Calculated properties

Compound; Space group; Case; Functional; Lattice constant a [Å]; Cell parameter along the c axis [Å]; Crystal density [g/cm3]; Mean NN distance [Å]; Minimum first-shell distance around Pd [Å]; Longest Pd–neighbour distance in the first coordination sphere [Å]
Pd6GeSi2; No. 174; under uniaxial strain of -1% in the [0001] direction; DFT (r2SCAN); 6.581; 3.465; 9.806; 2.483; 2.437; 2.970